Simulation summary

Formula; Space group; System; Functional; Remark; Result
Ta₄W₂Mo₃; P3̄m1, #164; -; PBEsol; -; density of states within about 0.4 eV of the Fermi energy 0.590 states/eV per atom
PtZn₈; I4/mmm, #139; -; PBEsol; -; density of states within about 0.4 eV of the Fermi energy 0.269 states/eV per atom
PtPbAsO₆; P312, #149; neutral Pb interstitial (Pbᵢ), periodic cell with 27 atoms; HSE06; doubtful: a missing or small moment may come from starting with too little spin, or none; density of states within about 0.4 eV of the Fermi energy 0.188 states/eV per atom
CaPt₂ZnSi; P4/nmm, #129; neutral Pt vacancy (V_{Pt}) (5-fold site), periodic cell with 30 atoms; r2SCAN; -; density of states within about 0.4 eV of the Fermi energy 0.463 states/eV per atom
Ba3Ir4Ge16; Fmmm; neutral Ge vacancy (site 4 of 4), 46-atom cell; r2SCAN; -; density of states within about 0.4 eV of the Fermi energy 0.414 states/eV per atom
Mg₃Y₃PtCuAl; P3, #143; neutral Y vacancy (V_{Y}), periodic cell with 27 atoms; optB88-vdW; -; density of states within about 0.4 eV of the Fermi energy 0.717 states/eV per atom
L12 CoPt₃; -; substitutional Ta on the Co site (Ta_{Co}), substitution level 1/8; HSEsol; -; "density of states within about 0.4 eV of the Fermi energy 0.517 states/eV per atom; spin polarisation in the vicinity of the Fermi level 1.22 %; maximum site-projected spin moment 2.510 Bohr magnetons"
Rh; -; substitutional Sn dopant (Sn_{Rh}), substitution level 1/27; r2SCAN; -; density of states within about 0.4 eV of the Fermi energy 1.365 states/eV per atom
CoNiB; Fdd2; Al substituting for Co, 1 in 8; r²SCAN+rVV10; -; density of states within about 0.4 eV of the Fermi energy 0.650 states/eV per atom
La₂Rh₄ZnGa₃; P4̄m2, #115; neutral Rh vacancy (V_{Rh}) (site 2 of 3), periodic cell with 30 atoms; vdW-DF3-opt1; -; density of states within about 0.4 eV of the Fermi energy 0.563 states/eV per atom
B2 RhAl; -; substitutional Sb on the Al site (Sb_{Al}), substitution level 1/16; TM; -; density of states within about 0.4 eV of the Fermi energy 0.474 states/eV per atom
Ag2CuSbTe4; I-42m; Mg substituting for Cu, 1 in 5; r²SCAN+rVV10; -; density of states within about 0.4 eV of the Fermi energy 0.380 states/eV per atom
ZrCoCu2; I4/mmm; neutral B interstitial, 36-atom cell; HSE06; -; density of states within about 0.4 eV of the Fermi energy 0.311 states/eV per atom
Nb4VGa3; I4/mcm; -; r²SCAN+SOC; -; density of states within about 0.4 eV of the Fermi energy 0.633 states/eV per atom
Sc₃Ni₂Ga; P4/mmm, #123; -; r²SCAN+rVV10; -; density of states within about 0.4 eV of the Fermi energy 0.612 states/eV per atom
PtTe; R-3m; Zn substituting for Pt, 1 in 14; r²SCAN+rVV10; -; density of states within about 0.4 eV of the Fermi energy 0.436 states/eV per atom
YSc2Al; P4mm; -; HSE06; -; density of states within about 0.4 eV of the Fermi energy 0.931 states/eV per atom
TiTaW₆; P4/mmm, #123; substitutional vanadium on the Ta site, substitution level 1/4; OFR2; -; density of states within about 0.4 eV of the Fermi energy 0.615 states/eV per atom
YScRhNi; F4̄3m, #216; substitutional Zr on the Sc site (Zr_{Sc}), substitution level 1/8; HSE06; -; density of states within about 0.4 eV of the Fermi energy 0.504 states/eV per atom
Ti₂NbIn; P4/mmm, #123; -; SCAN+rVV10; -; density of states within about 0.4 eV of the Fermi energy 1.016 states/eV per atom
ordered PtSSe₀.₆Te₀.₄; P3m1, #156; -; r²SCAN+D3(BJ); -; density of states within about 0.4 eV of the Fermi energy 0.252 states/eV per atom
VSiGe; P3₂12, #153; -; SCAN; -; density of states within about 0.4 eV of the Fermi energy 0.471 states/eV per atom
CoIrSi4; P4/mmm; Cu substituting for Ir, 1 in 4; PBEsol; -; density of states within about 0.4 eV of the Fermi energy 0.289 states/eV per atom
HfTiMoC2N; Imm2; -; optB88-vdW; -; density of states within about 0.4 eV of the Fermi energy 0.384 states/eV per atom
V₄GaGe; P4/mmm, #123; -; r2SCAN; -; density of states within about 0.4 eV of the Fermi energy 0.722 states/eV per atom
Ca₆MgGa; C2/m, #12; -; PBEsol; -; density of states within about 0.4 eV of the Fermi energy 0.887 states/eV per atom
TiS; P63/mmc; Ta substituting for Ti, 1 in 18; r²SCAN+SOC; -; density of states within about 0.4 eV of the Fermi energy 0.591 states/eV per atom
Sc₅Ni₂Bi; I4/mcm, #140; neutral Sc interstitial (Scᵢ), periodic cell with 32 atoms; PBEsol; -; density of states within about 0.4 eV of the Fermi energy 1.091 states/eV per atom
L10 MnNi; P4/mmm, #123; -; BEEF-vdW; -; "density of states within about 0.4 eV of the Fermi energy 0.733 states/eV per atom; spin polarisation in the vicinity of the Fermi level -53.00 %; maximum site-projected spin moment 3.470 Bohr magnetons; E_MCA (positive: easy axis, negative: easy plane) 0.000 meV atom⁻¹; uniaxial magnetocrystalline anisotropy constant K_u (positive for easy axis) 0.004 MJ/m³; element-resolved orbital moment for the most magnetic element 0.011 Bohr magnetons"
BaBi3; C2/m; -; GAM; -; density of states within about 0.4 eV of the Fermi energy 0.362 states/eV per atom
GeBi₂Se₄; R3̄m, #166; neutral antisite Ge on the Bi sublattice (Ge_{Bi}), +0.8% biaxial epitaxial strain on (0001) (ordered-phase indexing), 28-atom simulation cell; r2SCAN; -; density of states within about 0.4 eV of the Fermi energy 0.390 states/eV per atom
TiCuGa; P-62m; -; WC; -; density of states within about 0.4 eV of the Fermi energy 0.643 states/eV per atom